cubic Nb3Sb2Se5 (I-43m, #217)
functional: DFT-HSE06
net magnetization: 0.00 μB per atom